Compound  Symmetry  System  Method  HSE06 CBO vs. CdTe [eV]  HSE06 hole injection barrier from CdTe [eV]  HSE06 min(CBO, VBO) vs. CdTe [eV]
wurtzite BeTe  P63mc  (10-10) surface, atoms: as cut, against: CdTe  band alignment (HSE06, as a correction to r2SCAN+rVV10)  1.90  -0.57  -0.57